Computed values

Compound  Symmetry  System  Functional  Remark  Result
TiHf4NbC6  P3m1  neutral C vacancy (site 4 of 6), 48-atom cell  r2SCAN meta-GGA  -  average outward displacement of the defect's nearest neighbors 0.066 Å; maximum change in position of a host atom 0.085 Å
AgAl7  P4/mmm  neutral Al vacancy (site 1 of 4), 32-atom cell  r2SCAN meta-GGA  -  average outward displacement of the defect's nearest neighbors -0.038 Å; maximum change in position of a host atom 0.048 Å
MoGaO₄  I4₁md, No. 109  neutral Mo on the Ga site, 36-site supercell  r2SCAN meta-GGA  -  average outward displacement of the defect's nearest neighbors -0.003 Å; maximum change in position of a host atom 0.199 Å
Sr₃Zn₈Ga₃  C2/m, No. 12  neutral Ga-site vacancy (4-fold site), 28-site supercell  r2SCAN meta-GGA  -  average outward displacement of the defect's nearest neighbors -0.078 Å; maximum change in position of a host atom 0.161 Å
InAl₂B₂As₅  P1, No. 1  neutral B on the Al site (site 1 of 2), 30-site supercell  r2SCAN meta-GGA  -  average outward displacement of the defect's nearest neighbors -0.266 Å; maximum change in position of a host atom 0.277 Å
KNiIrCl₆  P312, No. 149  neutral Cl-site vacancy, 27-site supercell  DFT (PBEsol)  -  average outward displacement of the defect's nearest neighbors 0.042 Å; maximum change in position of a host atom 0.233 Å
Pt₃Ag₂  R3̄m, No. 166  neutral Ag-site vacancy, 35-site supercell  r2SCAN meta-GGA  -  average outward displacement of the defect's nearest neighbors -0.043 Å; maximum change in position of a host atom 0.055 Å
Mg3ScPt12  P4/mmm  neutral Mg-on-Pt antisite (site 3 of 5), 32-atom cell  r2SCAN meta-GGA  -  average outward displacement of the defect's nearest neighbors -0.010 Å; maximum change in position of a host atom 0.032 Å
Zr5Ti3N8  P2/m  neutral Ti vacancy (site 1 of 3), 32-atom cell  r2SCAN meta-GGA  -  average outward displacement of the defect's nearest neighbors 0.131 Å; maximum change in position of a host atom 0.134 Å
Ba3Ti2PbO9  P-3m1  neutral O vacancy (next to 1 Pb and 1 Ti), 30-atom cell  HSE06 hybrid DFT  -  average outward displacement of the defect's nearest neighbors -0.032 Å; maximum change in position of a host atom 0.410 Å
TaFePt₁₄  P4/mmm, No. 123  neutral Fe on the Pt site (site 3 of 5), 32-site supercell  r2SCAN meta-GGA  -  average outward displacement of the defect's nearest neighbors -0.033 Å; maximum change in position of a host atom 0.088 Å
In₃AlAs₄  Cm, No. 8  neutral In-site vacancy (site 2 of 6), 48-site supercell  r2SCAN meta-GGA  -  average outward displacement of the defect's nearest neighbors -0.289 Å; maximum change in position of a host atom 0.371 Å
Sr₂Zn₃InAl₄  P4̄m2, No. 115  neutral Zn-site vacancy (4-fold site), 30-site supercell  r2SCAN meta-GGA  -  average outward displacement of the defect's nearest neighbors 0.051 Å; maximum change in position of a host atom 0.111 Å
MgV₂Cl₆  C2/m, No. 12  neutral vanadium-site vacancy, 27-site supercell  r2SCAN+D3(BJ)  not the ground state  average outward displacement of the defect's nearest neighbors 0.121 Å; maximum change in position of a host atom 0.186 Å
Tl₂ZnSiTe₄  I4̄2m, No. 121  neutral Te-site vacancy, 32-site supercell  r2SCAN meta-GGA  -  average outward displacement of the defect's nearest neighbors 0.339 Å; maximum change in position of a host atom 1.212 Å
Ni₂Ag₂Cu₂Al₉  P3m1, No. 156  neutral Al-site vacancy (site 6 of 9), 45-site supercell  r2SCAN meta-GGA  -  average outward displacement of the defect's nearest neighbors -0.068 Å; maximum change in position of a host atom 0.241 Å
ZrTiIr₂Co₂Zn₂  P4̄m2, No. 115  neutral Ir-site vacancy, 32-site supercell  r2SCAN meta-GGA  doubtful: the result may have an error that comes from the set-up or the analysis  average outward displacement of the defect's nearest neighbors -0.039 Å
Li₂SnS₃  C2/c, No. 15  neutral Sn-site vacancy (site 2 of 2), 24-site supercell  r2SCAN meta-GGA  -  average outward displacement of the defect's nearest neighbors 0.018 Å; maximum change in position of a host atom 0.187 Å
LaCu₄AsP₂  P4/nmm, No. 129  neutral P on the Cu site, 32-site supercell  r2SCAN meta-GGA  -  average outward displacement of the defect's nearest neighbors 0.119 Å; maximum change in position of a host atom 0.370 Å
In₂GaAlN₄  P4̄2m, No. 111  neutral Ga-site vacancy, 32-site supercell  r2SCAN meta-GGA  -  average outward displacement of the defect's nearest neighbors 0.338 Å; maximum change in position of a host atom 0.339 Å
ZrTa₅Mo₆  C2/m, No. 12  neutral Zr on the Mo site (14-fold site), 24-site supercell  r2SCAN meta-GGA  doubtful: the result may have an error that comes from the set-up or the analysis  average outward displacement of the defect's nearest neighbors 0.030 Å
Ga₃AlAs₃Sb  R3m, No. 160  neutral Sb-site vacancy (next to 3 Al and 1 Ga), 48-site supercell  r2SCAN meta-GGA  -  average outward displacement of the defect's nearest neighbors -0.493 Å; maximum change in position of a host atom 0.569 Å
Hf₄TaSSe₉  P1, No. 1  neutral Hf-site vacancy (site 2 of 4), 30-site supercell  r2SCAN+D3(BJ)  doubtful: the cell, or its vacuum, may be too small for this result  average outward displacement of the defect's nearest neighbors 0.115 Å; maximum change in position of a host atom 0.675 Å
VPtGa  I4mm, No. 107  neutral Pt on the Ga site, 27-site supercell  r2SCAN meta-GGA  -  average outward displacement of the defect's nearest neighbors 0.000 Å; maximum change in position of a host atom 0.159 Å
In₂GaP₂As  Cm, No. 8  neutral In-site vacancy (site 4 of 4), 36-site supercell  r2SCAN meta-GGA  -  average outward displacement of the defect's nearest neighbors -0.245 Å; maximum change in position of a host atom 0.401 Å
Cd₅ZnSe₅Te  P3, No. 143  neutral Cd-site vacancy (site 1 of 3), 36-site supercell  r2SCAN meta-GGA  -  average outward displacement of the defect's nearest neighbors -0.230 Å; maximum change in position of a host atom 0.336 Å
Ti4CrCN4  R3m  neutral C vacancy, 40-atom cell  r2SCAN meta-GGA  -  average outward displacement of the defect's nearest neighbors 0.072 Å; maximum change in position of a host atom 0.075 Å
Pd₄Cu₃As  I4/mmm, No. 139  neutral Cu-site vacancy (next to 4 As, 2 Cu and 8 Pd), 32-site supercell  r2SCAN meta-GGA  -  average outward displacement of the defect's nearest neighbors -0.022 Å; maximum change in position of a host atom 0.100 Å
Ti₂NbSi₂  P4/mbm, No. 127  neutral Nb on the Ti site, 30-site supercell  r2SCAN meta-GGA  -  average outward displacement of the defect's nearest neighbors 0.024 Å; maximum change in position of a host atom 0.030 Å
V₈Rh  I4/mmm, No. 139  neutral Rh on the vanadium site (next to 8 V), 27-site supercell  r2SCAN meta-GGA  -  average outward displacement of the defect's nearest neighbors 0.017 Å; maximum change in position of a host atom 0.025 Å
SrCaNI  P6₃mc, No. 186  neutral N-site vacancy, 32-site supercell  r2SCAN meta-GGA  -  average outward displacement of the defect's nearest neighbors 0.180 Å; maximum change in position of a host atom 0.195 Å
Ca2Pd9Sb4  P-3m1  neutral Pd vacancy (next to 3 Ca, 5 Pd and 3 Sb), 45-atom cell  r2SCAN meta-GGA  -  average outward displacement of the defect's nearest neighbors -0.051 Å; maximum change in position of a host atom 0.861 Å